{"formula": "Mg3Hf2Ta2O2N6H2", "sg": "R-3m", "xc": "DFT (PBEsol)", "bulk modulus B [GPa]": 121}
{"formula": "Ag3F8", "sg": "P21/c", "case": "(11-1) surface", "xc": "r2SCAN meta-GGA", "E_surf [J/m2]": 0.23}
{"formula": "Cu₃ZrO₅", "sg": "P1̄, no. 2", "xc": "r2SCAN meta-GGA", "calculated density [g cm⁻³]": 6.13, "energy above the lowest-energy combination of other phases [meV per atom]": 54, "cohesive energy (E_coh) [eV atom⁻¹]": 5.22}
{"formula": "LuCu₇O₁₂", "sg": "Im3̄, no. 204", "xc": "r2SCAN+U", "calculated band gap volume deformation potential [eV]": -1.48, "dE_g/dP [meV per GPa]": 7.1, "calculated change in the minimum direct gap per unit volumetric strain [eV]": -2.08, "relative change in magnetic moments Δm/m at ΔV/V = +1% [%]": 0.05}
{"formula": "AuTaSbS₅", "sg": "C2/m, no. 12", "xc": "r2SCAN+rVV10", "calculated density [g cm⁻³]": 5.88, "energy above the lowest-energy combination of other phases [meV per atom]": 29, "cohesive energy (E_coh) [eV atom⁻¹]": 4.35}
{"formula": "Hf₂TiO₅", "sg": "P1̄, no. 2", "xc": "r2SCAN+U", "volume [Å^3/atom]": 12.6}
{"formula": "BaCaBe4P4", "sg": "Cmmm", "xc": "HSE06 hybrid DFT", "calculated VBM–CBM gap [eV]": 1.25}
{"formula": "Co₂O₂(TeO₃)", "sg": "C2/c, no. 15", "xc": "r2SCAN+rVV10", "ΔEf [eV atom⁻¹]": -1.21}
{"formula": "Fe3Co2Al8", "sg": "I-43m", "xc": "r2SCAN meta-GGA", "rigidity modulus [GPa]": 50, "E [GPa]": 135}
{"formula": "Co₃NiAlSi₃", "sg": "P2₁, no. 4", "xc": "r2SCAN+DMFT at 600 K with a fixed double counting, paramagnetic", "paramagnetic DMFT band gap [eV]": 0.0, "mass enhancement m*/m from DFT+DMFT": 1.29}
{"formula": "NaCuTe(100) surface", "sg": "F4̄3m, no. 216", "xc": "r2SCAN+rVV10", "E_surf [J/m2]": 0.28}
{"formula": "Pt₂SnVSe₆", "sg": "P6₃/mcm, no. 193", "xc": "r2SCAN+rVV10", "volume [Å^3/atom]": 24.2}